First-principles data

We ran r2SCAN+rVV10 on Sr2Hf3S8 [#12] and found that its RMS atomic displacement (S, a axis, 298 K) is 0.102 Å, its root mean square displacement (RMSD) of S along the crystallographic b axis at 298 K is 0.103 Å and its root mean square atomic displacement (S, ∥ c, 298 K) is 0.107 Å.

We ran r2SCAN+SOC on Cu4CdZnSn2S8 [#111] (remark: The undoped crystal's own electrons and holes change the coefficient by 10 μV/K or more up to 10¹⁹ per cm³ at 600 K and up to 10²⁰ at 900 K, and the second set's often at heavier doping and lower temperature too. Those values, of which some even have their sign reversed, hang on the gap, and on giving electrons and holes the same relaxation time. r2SCAN usually makes a gap too narrow. HSE06 gives these bands a gap of 1.13 eV) and found that its thermopower S (undoped, a direction, 300 K) is -359 μV K⁻¹, its thermopower S (undoped, a direction, 600 K) is -162 μV K⁻¹, its thermopower S (undoped, a direction, 900 K) is -107 μV K⁻¹, its Seebeck coefficient Sc of the undoped material at 300 K is -404 μV K⁻¹, its Seebeck coefficient Sc of the undoped material at 600 K is -195 μV K⁻¹ and its Seebeck coefficient Sc of the undoped material at 900 K is -141 μV K⁻¹.

When MnGaTaO6 [#102] is calculated with r2SCAN+U and HSE06 (remark: signs depend on the cell's orientation), the e15 component of the piezoelectric stress tensor is -0.40 C m⁻², the e31 component of the piezoelectric stress tensor is -0.34 C m⁻² and the e33 component of the piezoelectric stress tensor is 0.13 C m⁻².

When LiNd2OsO6 [P21/c] (at 600 K) is calculated with r²SCAN, the phononic part of the thermal conductivity for heat flow along the crystallographic a axis is 2.0 W/(m K), the lattice thermal conductivity along [010] is 1.7 W/(m K) and the lattice thermal conductivity κl in the c direction is 2.1 W/(m K).

We ran r2SCAN and r2SCAN+rVV10 on Ag2GaAlSe4 [#82] (remark: signs depend on the cell's orientation) and found that its electro-optical coefficient r41 is -3.13 pm/V, its electro-optical coefficient r63 is -2.84 pm/V, its electro-optical coefficient r13 is 0.62 pm/V and its electro-optical coefficient r51 is 0.58 pm/V.

We ran r²SCAN on Sr6Y2Al4O15 [#5] (remark: without LO-TO splitting) and found that its highest-frequency Γ mode without LO–TO splitting is 910 cm⁻¹.

We ran r2SCAN+U on La2NiO4 [#138] (T/K = 300) and found that its lattice thermal conductivity κL is 2.8 W/(m K), its lattice contribution to thermal conductivity in the isotopically pure limit is 2.8 W/(m K), its lattice thermal conductivity κL for 100 nm grains is 2.4 W/(m K), its lattice component of thermal diffusivity is 1.1 mm²/s, its isochoric heat capacity per unit volume is 2.57 MJ/(m³ K) and its anharmonic phonon line width in % of frequency (heat-capacity-weighted average) is 5.0.

We ran r2SCAN+rVV10 on TlErTe2 [#166] (remark: without LO-TO splitting) and found that its highest-frequency Γ mode without LO–TO splitting is 142 cm⁻¹.